First-principles data

formula  space group  case  theory  remark  work function [eV]  expt.
HfSTe  -  two-dimensional crystal  HSE  doubtful: the step to a band edge, which was taken from another method's bands, may not hold here  4.95  -
SrCu2Sb2(100) surface  P4/nmm  film thickness 6.8 Å  GGA-PBEsol  -  4.12  -
TiMoN(100) surface  Imma  film thickness 8.3 Å  optB88-vdW  -  3.72  -
RuIrO4  Cmmm  (010) surface, 12.6 Å film  GGA-PBEsol  -  5.89  -
cubic ZrN(110) surface  -  film thickness 6.5 Å  GGA-PBEsol  -  3.02  ZrN (Fm-3m): work function 3.9 eV
CoPd2Ni(110) surface  Pmm2  film thickness 10.6 Å  RPBE  -  4.82  -
TaMoN2(10-10) surface  P-3m1  film thickness 9.9 Å  r²SCAN  -  4.21  -
Ti2ZrCN2(11-20) surface  P3m1  film thickness 7.7 Å  LDA  -  3.11  -